First-principles data

Compound, Symmetry, System, Theory, Remark, Result
monoclinic BaFeLaO6Ta, #8, -, PBEsol, -, volume 13.0 Å³ per atom
tetragonal CdO2S12Sn4Sr4Zn, #81, with the lattice vectors of Sr4ZnCdGe4O2S12, r²SCAN, doubtful, hole mass (harmonic mean over directions) 0.631 m_e
orthorhombic CuNb3, #65, -, SevenNet-0 (machine-learned potential), -, bulk modulus 140 GPa
Cd6S2SeTe3, Cm, -, PET-OMAD-S+D3(BJ) (machine-learned potential), -, volume 28.7 Å³ per atom
tetragonal CO2, #136, at a pressure of 2 GPa, r2SCAN+D3(BJ), -, median energy of the optical transitions 9.971 eV
tetragonal AgFeSc2, #123, -, SevenNet-0 (machine-learned potential), -, formation energy -0.26 eV per atom
Mg3P2O8, Cmce, -, r²SCAN, -, mean electron effective mass 0.44 electron masses
monoclinic CF4, #15, at a pressure of 2 GPa, rVV10, -, lowest optical phonon at the zone centre (negative if imaginary) 60.95 cm⁻¹